Calculated properties

groutite (HMnO₂) by r2SCAN+U -> electron effective mass m* 2.40 m_0